Computed values

| Compound | Space group | Case | Theory | Remark | Result |
|---|---|---|---|---|---|
| Ba2AuCu | Fm-3m | - | PBEsol | - | density of states within about 0.2 eV of the Fermi energy 0.902 states/eV per atom; Fermi-surface average of vF 4.981 10⁵ m/s; shear modulus (VRH average) 15.36 GPa; modulus of elasticity (Hill average) 40.14 GPa; elastic stiffness coefficient c11 55.17 GPa; elastic stiffness coefficient c12 24.35 GPa |
| (110)-oriented CuAu5Sn4 surface | I4 | 5.9 Å thick film | PBEsol | doubtful | density of states within about 0.2 eV of the Fermi energy 0.378 states/eV per atom |
| (100)-oriented NiCu2Al surface | I4/mmm | 3.5 Å thick film | HSE06 | - | density of states within about 0.2 eV of the Fermi energy 0.433 states/eV per atom |
| (100)-oriented BaYBi surface | I4/mmm | 9.8 Å thick film | MVS | - | density of states within about 0.2 eV of the Fermi energy 1.043 states/eV per atom |
| La3Rh2CuIn3 | P-62m | - | vdW-DF2 | - | density of states within about 0.2 eV of the Fermi energy 0.733 states/eV per atom |
| (100)-oriented WRh3 surface | Pmmn | 6.5 Å thick film | HLE17 | - | density of states within about 0.2 eV of the Fermi energy 1.373 states/eV per atom |
| (110)-oriented Zn3Al surface | P4/mmm | 9.8 Å thick film | mBEEF | - | density of states within about 0.2 eV of the Fermi energy 0.408 states/eV per atom |
| (010)-oriented YTaN2 surface | Pnma | 4.8 Å thick film | HSE06 | - | density of states within about 0.2 eV of the Fermi energy 0.396 states/eV per atom |
| HfPdNi | I4mm | (110) surface, 9.3 Å film | PBEsol | - | density of states within about 0.2 eV of the Fermi energy 0.686 states/eV per atom |
| BaMgIn3 | - | (100) film, thickness ≈ 7 Å, Tl substituted for the outermost In | r2SCAN | - | density of states within about 0.2 eV of the Fermi energy 0.682 states/eV per atom |
| (100)-oriented ordered Sr3In0.5Al0.5 surface | I4/mmm | 5.7 Å thick film | PBEsol | doubtful | density of states within about 0.2 eV of the Fermi energy 0.964 states/eV per atom |
| Ra2Sn | Fm-3m | - | LDA+SOC | - | density of states within about 0.2 eV of the Fermi energy 0.370 states/eV per atom; Fermi-surface average of vF 1.910 10⁵ m/s |
| V3WAl2C2 | P3m1 | - | SOGGA | - | density of states within about 0.2 eV of the Fermi energy 0.546 states/eV per atom |
| RuNi2Cu | R3m | (11-20) surface, 7.7 Å film | HSE06 | - | density of states within about 0.2 eV of the Fermi energy 0.300 states/eV per atom; electron spin polarization in an energy window around EF -6.59 %; maximum local spin moment 1.662 μB |
| (11-20)-oriented LaGa2Ge2 surface | P-3m1 | 8.8 Å thick film | r2SCAN | - | density of states within about 0.2 eV of the Fermi energy 0.529 states/eV per atom |
| WMoGe2Si2 | P4/mmm | (110) surface, 6.9 Å film | PBEsol | - | density of states within about 0.2 eV of the Fermi energy 0.737 states/eV per atom |
| (100)-oriented MgAuZn2 surface | I-4m2 | 10.1 Å thick film | r2SCAN | - | density of states within about 0.2 eV of the Fermi energy 0.309 states/eV per atom |
| (0001)-oriented Mn3N2 surface | R-3c | 9.1 Å thick film | AM05 | - | density of states within about 0.2 eV of the Fermi energy 0.719 states/eV per atom; electron spin polarization in an energy window around EF 3.31 %; maximum local spin moment 2.528 μB |
| NbWMo | - | (110) film, film thickness ca. 8 Å, Miller–Bravais indices {10-10} in the hexagonal parent, Ta substitution at the outermost W positions | optB88-vdW | - | density of states within about 0.2 eV of the Fermi energy 0.955 states/eV per atom |
| YFe4Si2 | P42/mnm | (100) surface, 7.0 Å film | HISS | - | density of states within about 0.2 eV of the Fermi energy 0.329 states/eV per atom; electron spin polarization in an energy window around EF 39.12 %; maximum local spin moment 2.930 μB |
| BaCaSb | P4/nmm | (100) surface, 4.9 Å film | LDA | - | density of states within about 0.2 eV of the Fermi energy 1.622 states/eV per atom |
| SrPtAuSn2 | - | (100) film, ~9 Å thick, indexed on the ordered crystal's axes, outermost Sn replaced by Pb | r2SCAN | doubtful | density of states within about 0.2 eV of the Fermi energy 0.472 states/eV per atom |
| (010)-oriented Ni6GaAl5 surface | Cmmm | 6.1 Å thick film | r2SCAN | doubtful | density of states within about 0.2 eV of the Fermi energy 0.460 states/eV per atom |
| (0001)-oriented hcp Ba surface | - | 7.1 Å thick film | PBEsol | - | density of states within about 0.2 eV of the Fermi energy 1.967 states/eV per atom |
| Hf3Ti2Se8Te2 | Cm | sheet, 1 layer | r2SCAN | - | density of states within about 0.2 eV of the Fermi energy 0.227 states/eV per atom |
| CrFeSb4 | P2/m | - | r2SCAN | - | density of states within about 0.2 eV of the Fermi energy 0.415 states/eV per atom; electron spin polarization in an energy window around EF -50.82 %; maximum local spin moment 3.358 μB |
| (100)-oriented BaGa2Si2 surface | Cmcm | 8.5 Å thick film | v2-sregTM | - | density of states within about 0.2 eV of the Fermi energy 0.240 states/eV per atom |
| Rh6Al2B | Fm-3m | - | optB88-vdW | - | density of states within about 0.2 eV of the Fermi energy 0.710 states/eV per atom |
| (010)-oriented Ag2Al surface | P2_1/m | 10.4 Å thick film | HSE06 | doubtful | density of states within about 0.2 eV of the Fermi energy 0.237 states/eV per atom |
| (110)-oriented HfPdAgIn surface | F-43m | 11.6 Å thick film | r²SCAN+rVV10 | - | density of states within about 0.2 eV of the Fermi energy 0.547 states/eV per atom |
| NiAu | P4/nmm | (001) surface, 6.9 Å film | PBEsol | - | density of states within about 0.2 eV of the Fermi energy 1.173 states/eV per atom; electron spin polarization in an energy window around EF -67.12 %; maximum local spin moment 0.569 μB; local orbital moment on the most magnetic species 0.059 μB |
| TaW6 | R-3 | - | OFR2 | - | density of states within about 0.2 eV of the Fermi energy 0.373 states/eV per atom |